First-principles data

With HSE06, we obtain for orthorhombic TiNb2Pt in Ama2 a heat of formation of -0.63 eV per atom.
With PBEsol, we obtain for monoclinic Ca2ZnO3 in Cc a heat of formation of -2.35 eV per atom.
With BEEF-vdW, we obtain for orthorhombic RbAuF4 in Immm a heat of formation of -1.88 eV per atom.
Calculations on orthorhombic Sr2Pd3 in Immm with r²SCAN yield a heat of formation of -0.63 eV per atom.
Calculations on hexagonal Fe3PbSb2 in P-6m2 with r²SCAN yield a heat of formation of 0.19 eV per atom.
With TM, we obtain for orthorhombic La2Ir2Ag in Immm (remark: doubtful: it includes the strain energy of another functional's geometry) a heat of formation of -0.42 eV per atom.
In experiments on CaV2O6 (C2/m), the formation enthalpy is -2330 kJ/mol (298 K). With WC, we obtain for CaV2O6 in C2/m (remark: doubtful: it includes the strain energy of another functional's geometry) a heat of formation of -2.60 eV per atom.
Calculations on tetragonal Mg4RhCu in P4/mmm with r2SCAN-L yield a heat of formation of -0.24 eV per atom.
With r²SCAN, we obtain for hexagonal CaNi2Ga in P6_3/mmc a heat of formation of -0.38 eV per atom.
Calculations on monoclinic CaAlInO4 in P2_1/m with MACE-MPA-0 (machine-learned potential) yield a heat of formation of -2.60 eV per atom.
Calculations on orthorhombic ZnCuAl in Ama2 with GAM yield a heat of formation of -0.07 eV per atom.
With HSE06, we obtain for orthorhombic SrCaMg4Al2Sn2 in Amm2 a heat of formation of -0.33 eV per atom.
With PBEsol, we obtain for tetragonal CaMgPtGe2 in I-4m2 a heat of formation of -0.66 eV per atom.
Calculations on hexagonal BaPt3Ge2 in P6/mmm with LAK (remark: doubtful: it includes the strain energy of another functional's geometry) yield a heat of formation of -0.66 eV per atom.
Calculations on Nb7Pt in I4/mmm with r²SCAN yield a heat of formation of -0.22 eV per atom.
With HSE06, we obtain for trigonal ordered Ba0.5Sr0.5 in P-3m1 a heat of formation of 0.02 eV per atom.
Calculations on hexagonal ZrNi2In in P6_3/mmc with r²SCAN yield a heat of formation of -0.43 eV per atom.
Calculations on Ti6InSn in Pm-3 with PET-OMAD-S (machine-learned potential) yield a heat of formation of -0.25 eV per atom.
Calculations on orthorhombic FePt5 in Cmmm with PET-OMat-S (machine-learned potential) yield a heat of formation of -0.16 eV per atom.
With optB88-vdW, we obtain for Sr4BeCdP2As2 in Pm (remark: doubtful: it includes the strain energy of another functional's geometry) a heat of formation of -0.93 eV per atom.
Calculations on cubic ZnRh2In in Fm-3m with r²SCAN yield a heat of formation of -0.50 eV per atom.
Calculations on monoclinic Ga2TeS4 in C2/m with r2SCAN+D3(BJ) yield a heat of formation of -0.61 eV per atom.
Calculations on MgNb2Ni3 in P4/mmm with r²SCAN yield a heat of formation of -0.12 eV per atom.
Calculations on cubic ordered Ta0.25Nb0.75C in Pm-3m with WC yield a heat of formation of -0.64 eV per atom.
In the lab, Mo3C2 (phase not stated) shows a formation enthalpy of -64 kJ/mol. Calculations on rhombohedral Mo3C2 in R-3c with r2SCAN+SOC yield a heat of formation of -0.11 eV per atom.
With PBEsol, we obtain for orthorhombic InB2As2Sb in Imm2 a heat of formation of 0.21 eV per atom.
With RPA@r2SCAN, we obtain for cubic AgPdAl2 in Fm-3m a heat of formation of -0.43 eV per atom.
With PET-OMat-S (machine-learned potential), we obtain for hexagonal Hf2Nb2Al3 in P6/mmm a heat of formation of -0.23 eV per atom.
Calculations on tetragonal Y4ZrAl5 in P4/mmm with PBEsol yield a heat of formation of -0.41 eV per atom.
Calculations on LiZrRuP in F-43m with PBEsol yield a heat of formation of -0.68 eV per atom.
With r²SCAN, we obtain for SrPdIn in P-6m2 a heat of formation of -0.63 eV per atom.
Calculations on orthorhombic Hf2AuNi in Amm2 with HSE06 (remark: doubtful: it includes the strain energy of another functional's geometry) yield a heat of formation of -0.43 eV per atom.